Simulation summary

3C-SiC, iron atom occupying a silicon lattice site, q = +2, 2 unpaired spins by PBEsol (partly with r²SCAN force constants) + T-matrix (remark: not checked against measurements; the defect's scattering is probably a little low; a charged defect's resonance can depend on the cell's size; leaves out scattering by the defect's spin or reorientation; from a small supercell, whose images affect the defect strongly) -> lowest resonant phonon-scattering frequency (sharp or broad, from the scattering phase shifts) 6.9 THz